Calculated properties

| Compound | Space group | Case | Functional | Formation energy per atom [eV atom⁻¹] |
|---|---|---|---|---|
| monoclinic NbTiTe₄ | C2/m | without spin polarization | r2SCAN+D4 | -0.69 |
| hexagonal Sr₃Sb₂O | P6̄2m | - | r²SCAN | -1.64 |
| TlAlO2 | R-3m | - | r²SCAN | -2.10 |
| Sr2NdSbO6 | P21/c | - | r²SCAN | -2.85 |
| TaS | P4/nmm | - | r2SCAN+rVV10 | -0.75 |
| monoclinic Mn₂Co₆Cu₄PbO₁₆ | C2/m | - | r2SCAN+U | -1.25 |
| Pr4Ru3Rh12Hg9B8 | Cmmm | - | r²SCAN | -0.48 |
| HgSbTeF7 | P-1 | - | r2SCAN+rVV10 | -2.07 |